First-principles data

amorphous phase of SnO2, reaction Sn-O + H2O → Sn-OH + H-O of one molecule with one Sn-O bond, at one 2.22 Å bond picked as typical, with the attacked Sn bonded to 7 O, and the leaving O to 3 Sn at angles of 113° and 139° to the bond, with the molecule beside it, before it reacts | r2SCAN+rVV10 (remark: a learned potential made the glass; other bonds change too) | Bader charge of the attacked Sn 2.59 e | Bader charge of the leaving O -1.29 e | Bader charge of the molecule's O -1.36 e | Bader charge of the transferred H 0.67 e